Simulation summary

HfO2 (hafnium oxide) (Pca21), H_i–Ta_Hf complex, charge -3, spin 1/2, about C1 symmetry, nucleus: Ta with 1 H at 1.79 Å and 6 O at 2.11 to 2.35 Å, part of the defect and with the most spin by DD-PBE0 on HSE06 geometries (remark: transition-metal guests' couplings missed their lab check; the electron may be partly the host's own; the orbital term is left out, and may be large; the isotropic part lacks core polarization) -> anisotropic hf constant b(¹⁸¹Ta) (defined by A∥ = a + 2b) 49.7 MHz
4H-SiC (P63mc), interstitial Ta, 4H polytype, charge +2, spin 1/2, about Cs symmetry, nucleus: Ta with 6 C at 2.03 to 2.50 Å and 5 Si at 2.26 to 2.51 Å, part of the defect and with the most spin by r2SCAN on HSE06 geometries (remark: transition-metal guests' couplings missed their lab check; the orbital term is left out, and may be large; the isotropic part lacks core polarization; in a test radical the isotropic part was over 25% off the all-electron value) -> anisotropic hf constant b(¹⁸¹Ta) (defined by A∥ = a + 2b) -28.8 MHz